With MEAM (force field), we obtain for CoPd [No. 51] (+3% biaxial strain in the (001) plane) an E(ε) − E(0) of 36.80 meV/atom and a mean in-plane stress σ∥ (positive = tensile) of 13.99 GPa. Calculations on Cl₄HLi₅ [No. 139] (+1% uniaxial strain along [110]) with AM05 yield an E(ε) − E(0) of 0.240 meV/atom and a longitudinal stress in uniaxial tension (+) or compression (−) of 0.476 GPa. Calculations on AsBa₂GaPd₆ [No. 166] (-1.5% uniaxial strain along [0001], other dimensions held) with r2SCAN+rVV10 yield an E(ε) − E(0) of 1.908 meV/atom and a longitudinal stress in uniaxial tension (+) or compression (−) of -1.866 GPa. With SevenNet-l3i5 (machine-learned potential), we obtain for Al₁₂Ta₃W [No. 71] (+3% biaxial strain in the (001) plane, other dimensions held) an E(ε) − E(0) of 25.05 meV/atom and a mean in-plane stress σ∥ (positive = tensile) of 7.882 GPa.